First-principles data

Within DFT-PBEsol, a P-for-O substitution in OZn (neutral, 1 unpaired electron) (remark: sensitive to a small gap between the defect's levels) is found to have a P self-force constant along the softest principal axis of 11.0 eV/Å², an on-site IFC of P (intermediate axis) of 12.6 eV/Å² and an on-site force constant of P along the stiffest direction of 12.9 eV/Å².

A P-for-Ga substitution in GaInO$_4$Zn (space group R3m) (ordered model, charge +2) was studied in DFT-HSE06 (remark: its small supercell probably lowers the symmetry), where its P self-force constant along the softest principal axis equals 20.2 eV/Å², its on-site IFC of P (intermediate axis) equals 53.2 eV/Å² and its on-site force constant of P along the stiffest direction equals 53.4 eV/Å².

Within DFT-r2SCAN, a P substitutional in Ge (charge +1) is found to have a P self-force constant (same in all directions) of 10.6 eV/Å².

A P-for-O substitution in α-Al$_2$O$_3$ (charge +5, P relaxed off the site, like an interstitial beside a vacancy) was studied in DFT-HSE06, where its P self-force constant along the softest principal axis equals 6.6 eV/Å², its on-site IFC of P (intermediate axis) equals 40.4 eV/Å² and its on-site force constant of P along the stiffest direction equals 54.4 eV/Å².